First-principles data

SiH2Br2* on Si-terminated Mo5Si3(110) by rev-vdW-DF2 -> shortest Si-Mo distance (adsorbate Si, surface Mo) 2.52 Å, shortest H-Mo distance (adsorbate H, surface Mo) 1.79 Å, length of the Br–Si bond in the adsorbed state 2.26 Å, length of the longest Si-H bond within the adsorbed species 1.72 Å